* bond scission of adsorbed CH3C(CH3)C(CH3)CH3 that gives CH3C(CH2)C(CH3)CH3* and H* on ruthenium (0001): harmonic transition-state theory on r2SCAN+rVV10//rev-vdW-DF2 (remark: the same calculation in rev-vdW-DF2 missed its lab check on barriers) log10 of the forward rate coefficient in s⁻¹ at 200 °C 11.0, log10 of the forward rate coefficient in s⁻¹ at 300 °C 11.2, log10 of the forward rate coefficient in s⁻¹ at 400 °C 11.3, log10 k_b (s⁻¹ per site, unit coverages) at 300 °C 4.9, log10 of the probability of reaction per surface impingement from the gas at 300 °C 0.0
* reaction MoCp(CO)2* → MoCp(CO)* + CO* on Mo(110): harmonic transition-state theory on rev-vdW-DF2 (remark: this method missed its lab check on barriers) log10 of the forward rate coefficient in s⁻¹ at 200 °C 3.3, log10 of the forward rate coefficient in s⁻¹ at 300 °C 5.1, log10 of the forward rate coefficient in s⁻¹ at 400 °C 6.3